## gaseous H3PO3, name: phosphonic acid
ωB97M-V//ωB97X-D3(BJ) results
O 2p share of the orbital emptied by vertical ionization: 92 %
root-mean-square radius of the orbital emptied by vertical ionization: 1.3 Å

## gaseous GaMe2(OtBu), name: (tert-butoxo)dimethylgallium
ωB97M-V//ωB97X-D3(BJ) results
O 2p share of the orbital emptied by vertical ionization: 50 %
C 2p share of the orbital emptied by vertical ionization: 37 %
H 1s share of the orbital emptied by vertical ionization: 4 %
root-mean-square radius of the orbital emptied by vertical ionization: 2.0 Å

## gaseous ZnMe(OiPr), name: isopropoxo(methyl)zinc
ωB97M-V//ωB97X-D3(BJ) results
O 2p share of the orbital emptied by vertical ionization: 75 %
C 2p share of the orbital emptied by vertical ionization: 16 %
root-mean-square radius of the orbital emptied by vertical ionization: 1.4 Å

## gaseous MnO, name: manganese monoxide
ωB97M-V//ωB97X-D3(BJ) results
remark: spin-contaminated
O 2p share of the orbital emptied by vertical ionization: 84 %
Mn 3d share of the orbital emptied by vertical ionization: 10 %
share of the orbital emptied by vertical ionization that lies outside the free atoms' occupied shells: 6 %
root-mean-square radius of the orbital emptied by vertical ionization: 1.2 Å

## gaseous MnOF, name: fluorooxomanganese
ωB97M-V//ωB97X-D3(BJ) results
remark: spin-contaminated
O 2p share of the orbital emptied by vertical ionization: 82 %
Mn 3d share of the orbital emptied by vertical ionization: 14 %
root-mean-square radius of the orbital emptied by vertical ionization: 1.2 Å

## gaseous (COF)2, name: oxalyl fluoride
ωB97M-V//ωB97X-D3(BJ) results
O 2p share of the orbital emptied by vertical ionization: 79 %
F 2p share of the orbital emptied by vertical ionization: 10 %
C 2s share of the orbital emptied by vertical ionization: 5 %
root-mean-square radius of the orbital emptied by vertical ionization: 1.8 Å

## gaseous COF2, name: carbonyl fluoride
ωB97M-V//ωB97X-D3(BJ) results
O 2p share of the orbital emptied by vertical ionization: 80 %
F 2p share of the orbital emptied by vertical ionization: 16 %
root-mean-square radius of the orbital emptied by vertical ionization: 1.1 Å

## gaseous GeMe3(O2CH), name: (formato)trimethylgermane
ωB97M-V//ωB97X-D3(BJ) results
O 2p share of the orbital emptied by vertical ionization: 85 %
H 1s share of the orbital emptied by vertical ionization: 10 %
root-mean-square radius of the orbital emptied by vertical ionization: 1.4 Å

## gaseous Cu(OAc)2, name: bis(acetato)copper
ωB97M-V//ωB97X-D3(BJ) results
remark: spin-contaminated
O 2p share of the orbital emptied by vertical ionization: 61 %
Cu 3d share of the orbital emptied by vertical ionization: 35 %
root-mean-square radius of the orbital emptied by vertical ionization: 1.6 Å

## gaseous ClO3F, name: fluorotrioxochlorine
ωB97M-V//ωB97X-D3(BJ) results
O 2p share of the orbital emptied by vertical ionization: 100 %
root-mean-square radius of the orbital emptied by vertical ionization: 1.5 Å

## gaseous ZrF2(OH)2, name: difluorodihydroxozirconium
ωB97M-V//ωB97X-D3(BJ) results
O 2p share of the orbital emptied by vertical ionization: 95 %
root-mean-square radius of the orbital emptied by vertical ionization: 1.8 Å

## gaseous FNO2, name: nitryl fluoride
ωB97M-V//ωB97X-D3(BJ) results
O 2p share of the orbital emptied by vertical ionization: 89 %
F 2p share of the orbital emptied by vertical ionization: 10 %
root-mean-square radius of the orbital emptied by vertical ionization: 1.4 Å

## gaseous ZrCl2(OMe)2, name: dichlorodimethoxozirconium
ωB97M-V//ωB97X-D3(BJ) results
O 2p share of the orbital emptied by vertical ionization: 68 %
H 1s share of the orbital emptied by vertical ionization: 13 %
Cl 3p share of the orbital emptied by vertical ionization: 10 %
C 2p share of the orbital emptied by vertical ionization: 7 %
root-mean-square radius of the orbital emptied by vertical ionization: 2.3 Å

## gaseous TiCl(OMe)3, name: chlorotrimethoxotitanium
ωB97M-V//ωB97X-D3(BJ) results
O 2p share of the orbital emptied by vertical ionization: 46 %
Cl 3p share of the orbital emptied by vertical ionization: 40 %
H 1s share of the orbital emptied by vertical ionization: 8 %
C 2p share of the orbital emptied by vertical ionization: 4 %
root-mean-square radius of the orbital emptied by vertical ionization: 2.2 Å

## gaseous NiO2, name: nickel dioxide
ωB97M-V//ωB97X-D3(BJ) results
remark: a ground state's spin is unsure
O 2p share of the orbital emptied by vertical ionization: 97 %
root-mean-square radius of the orbital emptied by vertical ionization: 1.9 Å